1. Al6C3N2 [R-3m], S substituting for C (6-fold site), 1 in 12: mBEEF (remark: doubtful: it includes the strain energy of another functional's geometry) substitution energy E_sub 1.90 eV
2. V4Al5 [I4/mmm]: PET-OMat-S (machine-learned potential) elastic modulus C44 60.83 GPa, Poisson's ratio (Voigt–Reuss–Hill average) 0.312, longitudinal sound velocity vl (polycrystalline) 6.865 km/s, transverse sound velocity vt of the polycrystalline aggregate 3.587 km/s, Debye temperature from elastic constants 490.4 K
3. Y3SnTe2 [C2/m, monoclinic], substitutional Zr on the Y site (site 2 of 2), sublattice concentration 1/15: DFT-LDA DOS within ~0.4 eV of EF 0.396 states/eV per atom
4. MgHg2ZnTe4(11-20) surface [R3m, rhombohedral], slab thickness = 9.0 Å: vdW-DF-cx ionisation energy 5.26 eV
5. Sc5Ir3 [P-1, triclinic], substitutional Hf on the Sc site (site 2 of 3), sublattice concentration 1/20: r2SCAN+SOC (remark: doubtful: it includes the strain energy of another functional's geometry) substitution energy E_sub 0.17 eV
6. VCoNi2Si5(010) surface [Imm2, orthorhombic], slab thickness = 7.6 Å: DFT (PBEsol) DOS within ~0.2 eV of EF 0.432 states/eV per atom
7. Ni7Cu2(11-20) surface [P-31m, trigonal], slab thickness = 4.3 Å: DFT (PBEsol) DOS within ~0.2 eV of EF 1.697 states/eV per atom, degree of spin polarisation around EF -77.86 %, max. atomic spin moment ms 0.720 Bohr magnetons
8. Ta4V5WC5 [P3m1, trigonal]: DFT (PBEsol) E_f -0.51 eV/atom
9. YCu4P2 [P4_2/mnm, tetragonal]: PET-OMat-S (machine-learned potential) V/N 14.2 Å^3/atom
10. PdCu3Ag5 [Imm2, orthorhombic]: DFT (r2SCAN) DOS within ~0.4 eV of EF 0.258 states/eV per atom, excess enthalpy over a mechanical mixture of I4/mmm PdCu8 and I4/mmm PdAg8 85.14 meV per atom
11. BaLa2S4 [I-42d], Sr substituting for Ba, 1 in 4: OFR2 computed widest band gap in the vicinity of the Fermi level 2.275 eV, computed E_gap (HOMO-LUMO) 2.275 eV
12. VRhSb(110) surface [F-43m, cubic], slab thickness = 10.6 Å: WC (remark: doubtful: it includes the strain energy of another functional's geometry) γ_surf 1.37 J/m2
13. Au2Cu3In(10-10) surface [P-62m, hexagonal], slab thickness = 4.2 Å: optPBE-vdW (remark: doubtful) DOS within ~0.2 eV of EF 0.258 states/eV per atom
14. HfPo(11-20) surface [P6_3/mmc, hexagonal], slab thickness = 7.4 Å: DFT (r2SCAN) γ_surf 0.54 J/m2
15. Ta4Pt5Zn [P4/mmm]: r2SCAN+SOC DOS within ~0.2 eV of EF 0.434 states/eV per atom
16. Mg2HgZn5S8 [P3m1, trigonal], substitutional Sb on the S site (site 3 of 8), sublattice concentration 1/24: hybrid DFT (HSE06) computed widest band gap in the vicinity of the Fermi level 1.804 eV, computed E_gap (HOMO-LUMO) 0.000 eV